Calculated properties

ωB97M-V//ωB97X-D3(BJ) gives the gas-phase protolysis Pt(acac)2 + H2O2 → Pt(acac)(OOH) + Hacac (Hacac: acetylacetone (enol), acac: acetylacetonate) (remark: this method missed its lab check on activation energies; the saddle lies below the separated products; part of the path wasn't followed, so the barrier may be higher; a far lower saddle may exist) an enthalpy of the singlet transition state relative to the separated reactants at 298 K of 37.1 kJ mol⁻¹.